First-principles data

| crystal | space group | case | functional | net unpaired spin on all arsenic atoms combined [electrons] | net unpaired spin on all gallium atoms combined [electrons] | net unpaired spin on all tantalum atoms combined [electrons] |
|---|---|---|---|---|---|---|
| zinc-blende GaAs | F-43m | interstitial Ta, charge +1, spin 1, about C3v symmetry | HSE06 hybrid DFT | 0.50 | 0.24 | 1.26 |